Formula  Space group  Method  Remark  Result
F₄MoO  P2₁/c, no. 14  r2SCAN+rVV10  -  highest phonon frequency 1092 cm-1; highest longitudinal phonon frequency at gamma 1092 cm-1; mean phonon frequency 342 cm-1; Debye temperature of the mean phonon frequency 657 K; widest phonon gap 297 cm-1; zero point energy 63.7 meV/atom
AgScSe2  P212121  r2SCAN  -  highest phonon frequency 277 cm-1; highest longitudinal phonon frequency at gamma 277 cm-1; mean phonon frequency 131 cm-1; Debye temperature of the mean phonon frequency 251 K; widest phonon gap 0 cm-1; zero point energy 24.3 meV/atom
As₄CdIn₄Se  R3m, no. 160  r2SCAN+rVV10  may be too low, without LO-TO splitting  highest phonon frequency 233 cm-1
HfO₆V₂  C2/m, no. 12  r2SCAN+U  -  highest phonon frequency 1043 cm-1; highest longitudinal phonon frequency at gamma 1029 cm-1; mean phonon frequency 393 cm-1; Debye temperature of the mean phonon frequency 754 K; widest phonon gap 61 cm-1; zero point energy 73.1 meV/atom